DFT results

compound & space group & method & remark & result & experimental value \\
\hline
Ga4P2AsSb & P-42m & MACE-MPA-0+D3(BJ) (machine-learned potential) & - & shear modulus (Hill average) 38.35 GPa; Young's modulus (Hill average) 98.11 GPa; elastic constant C11 107.4 GPa; elastic constant C12 55.48 GPa; elastic constant C13 57.04 GPa; elastic constant C33 112.2 GPa & - \\
defect chalcopyrite mercury thiogallate & I$\bar{4}$ & PET-OMat-S (machine-learned potential) & - & shear modulus (Hill average) 21.74 GPa; Young's modulus (Hill average) 54.43 GPa; elastic constant C11 54.14 GPa; elastic constant C12 25.34 GPa; elastic constant C13 28.79 GPa; elastic constant C33 55.05 GPa & - \\
Sb2S3 & P-3m1 & PBE+D3(BJ) & - & shear modulus (Hill average) 18.88 GPa; Young's modulus (Hill average) 48.47 GPa; elastic constant C11 91.07 GPa; elastic constant C12 31.44 GPa; elastic constant C13 19.15 GPa & - \\
Al4PAs3 & Pmm2 & MACE-MPA-0+D3(BJ) (machine-learned potential) & - & shear modulus (Hill average) 36.68 GPa; Young's modulus (Hill average) 97.20 GPa; Poisson's ratio (Hill average) 0.325; Vickers hardness (empirical estimate) 5.539 GPa; longitudinal speed of sound in a polycrystal 6.427 km/s; transverse speed of sound in a polycrystal 3.274 km/s & - \\
HfZrCN & P4/mmm & PET-OMAD-S (machine-learned potential) & - & shear modulus (Hill average) 160.9 GPa; Young's modulus (Hill average) 393.7 GPa; elastic constant C11 443.9 GPa; elastic constant C12 174.3 GPa; elastic constant C13 90.96 GPa; elastic constant C33 530.9 GPa & - \\
ordered In$_{0.75}$Al$_{0.25}$Sb & Pmm2 & GGA-PBEsol & - & shear modulus (Hill average) 22.08 GPa; Young's modulus (Hill average) 56.87 GPa; Poisson's ratio (Hill average) 0.288; Vickers hardness (empirical estimate) 3.334 GPa; longitudinal speed of sound in a polycrystal 3.716 km/s; transverse speed of sound in a polycrystal 2.027 km/s & - \\
B2 cobalt aluminide & Pm$\bar{3}$m & PET-OMat-S (machine-learned potential) & - & shear modulus (Hill average) 101.8 GPa; Young's modulus (Hill average) 256.1 GPa; elastic constant C11 260.2 GPa; elastic constant C12 133.9 GPa; elastic constant C44 140.2 GPa & Young's modulus = 300 GPa \\
ordered Zr$_{0.5}$Ti$_{0.5}$Ge$_2$O$_6$ & C2 & rigid-ion Morse (force field) & - & shear modulus (Hill average) 59.54 GPa; Young's modulus (Hill average) 151.6 GPa; Poisson's ratio (Hill average) 0.273; longitudinal speed of sound in a polycrystal 6.708 km/s; transverse speed of sound in a polycrystal 3.747 km/s; elastic Debye temperature 521.3 K & - \\
Mg$_3$SeTe$_2$ & P3m1 & PET-OMAD-S (machine-learned potential) & - & shear modulus (Hill average) 11.17 GPa; Young's modulus (Hill average) 30.45 GPa; elastic constant C11 55.94 GPa; elastic constant C12 30.61 GPa; elastic constant C13 25.64 GPa; elastic constant C33 58.85 GPa & - \\
ordered Mg$_{0.5}$Zn$_{0.5}$O & R$\bar{3}$m & MACE-MPA-0 (machine-learned potential) & - & shear modulus (Hill average) 76.31 GPa; Young's modulus (Hill average) 197.6 GPa; energy relative to the Pmn21 structure 37.96 meV/atom & - \\
AuGa2 & P-3m1 & PET-OMat-S (machine-learned potential) & - & shear modulus (Hill average) 22.10 GPa; Young's modulus (Hill average) 59.48 GPa; elastic constant C11 78.22 GPa; elastic constant C12 46.15 GPa; elastic constant C13 54.47 GPa; elastic constant C33 134.8 GPa & - \\
ordered KBeAs$_{0.5}$Sb$_{0.5}$ & P$\bar{6}$m2 & DFT-LDA & doubtful & shear modulus (Hill average) 32.45 GPa; Young's modulus (Hill average) 78.30 GPa; elastic constant C11 120.3 GPa; elastic constant C12 32.71 GPa; elastic constant C13 13.28 GPa; elastic constant C33 65.08 GPa & - \\
Pb4CdSe5 & I4/mmm & GFN1-xTB (tight binding) & - & shear modulus (Hill average) 30.21 GPa; Young's modulus (Hill average) 79.94 GPa; elastic constant C11 133.8 GPa; elastic constant C12 101.7 GPa; elastic constant C13 26.07 GPa; elastic constant C33 122.2 GPa & - \\
GaAl2P3 & P3m1 & GGA-PBEsol & - & shear modulus (Hill average) 48.03 GPa; Young's modulus (Hill average) 121.5 GPa; elastic constant C11 159.7 GPa; elastic constant C12 54.53 GPa; elastic constant C13 44.93 GPa & - \\
Ga$_3$NAs$_2$ & I$\bar{4}$m2 & PET-OMat-S (machine-learned potential) & - & shear modulus (Hill average) 48.32 GPa; Young's modulus (Hill average) 120.3 GPa; elastic constant C11 160.7 GPa; elastic constant C12 26.31 GPa; elastic constant C13 53.78 GPa; elastic constant C33 118.0 GPa & - \\
TiPtS4 & P2/m & PET-MAD-S 1.6+D3(BJ) (machine-learned potential) & - & shear modulus (Hill average) 24.46 GPa; Young's modulus (Hill average) 60.74 GPa; Poisson's ratio (Hill average) 0.242 & - \\